Crystal & Space group & System & Functional & Remark & Energy of substitution [eV] \\
\hline
Nb$_{3}$Ni$_{5}$Sb$_{5}$ & C2 & $\mathrm{Ti_{Nb}}$ (site 1 of 2), 1 out of 6 & DFT (LDA) & doubtful: it includes the strain energy of another functional's geometry & -0.50 \\